DFT results

- MnPdTe2 (R3m), P substituting for Te (next to 3 Mn and 1 Pd), 1 in 14: r2SCAN+rVV10 N(E) within ~0.4 eV of E_F 0.472 states/eV per atom, spin polarisation near the Fermi level 22.87 %, total spin moment per cell 25.51 μB, largest single-site spin moment (m_max) 4.156 μB